DFT results

| crystal | symmetry | case | method | remark | N(E) within ~0.2 eV of E_F [states/eV per atom] |
|---|---|---|---|---|---|
| Sr2Pd4As3 (100) | I-4m2 | 8.5 Å film | HSE | doubtful | 0.368 |